tetragonal AlLiSe₂ (space group I4̄2d) / PBEsol / atomic volume: 22.9 Å3/atom
Sr2Ca6Ir (space group Fm-3m), Pt substituting for Ir, 1 in 4 / TM (remark: doubtful: it includes the strain energy of another functional's geometry) / substitution energy: -1.22 eV
rhombohedral IrKS₂ (space group R3m), (112̄0) face, thickness t = 12.9 Å / r2SCAN+SOC / CBM depth below vacuum: 2.81 eV
tetragonal Co₈Fe (space group I4/mmm) / r²SCAN / magnetization M: 1.90 μ_B/atom
orthorhombic ordered Zr₁.₅Ti₁.₅Au (space group Pmm2), neutral zirconium-site vacancy (site 2 of 2), relative to the pure elements, supercell of 32 atoms / r2SCAN+D3(BJ)+SOC (remark: doubtful: it includes the strain energy of another functional's geometry) / defect formation enthalpy ΔH_f: 2.26 eV
monoclinic Br₅Na₃Tl₂ (space group C2/m), (100) face, thickness t = 12.6 Å / PBEsol / theoretical smallest valence-to-conduction band gap at the same k-point: 3.162 eV
cubic BiInRh (space group F4̄3m), (110) face, thickness t = 11.4 Å / LDA (remark: doubtful) / mean density of states in a window of roughly ±0.2 eV centred on E_F: 0.521 states/eV per atom
tetragonal Au₃Hf₂Rh (space group P4mm) / HSE06 (remark: doubtful: it includes the strain energy of another functional's geometry) / enthalpy of formation: -0.74 eV per atom
monoclinic N₅Ti₆ (space group C2/m), (110) face, thickness t = 8.5 Å / HISS (remark: doubtful: it includes the strain energy of another functional's geometry) / surface energy γ: 2.69 J/m^2
tetragonal B₂PbSe₄ (space group I422) / r²SCAN / atomic volume: 22.3 Å3/atom
Mg3Ir2Ag, (110) film, about 11 Å thick (on the ordered crystal's own axes), with Cu for the outermost Ag / HSE06 / mean density of states in a window of roughly ±0.2 eV centred on E_F: 0.260 states/eV per atom
monoclinic Ag₂Co₅Ni (space group Cm), platinum substituting for silver (next to 2 Ag and 11 Co), 1 in every 6 substituted / r²SCAN / mean density of states in a window of roughly ±0.4 eV centred on E_F: 0.854 states/eV per atom / electron spin polarization in an energy window around E_F: -68.87 % / net μ_spin per cell: 30.33 μB / maximum atom-resolved spin moment: 1.967 μB